InN, (110) surface slab, around 11 Å in thickness by PBE0@PBE => calculated minimum direct band gap 1.446 eV
Ru₃Pt [#44], (100) slab, 5.4 Å slab by DFT (r2SCAN) => surface energy γ 3.01 J/m^2
Fe₂CoNi [#123] by DFT (PBE) => magnetic moment per atom 1.98 μB/atom
CoNiGeSi [#31], (010) slab, 10.6 Å slab by DFT (PBE) => surface energy γ 2.04 J/m^2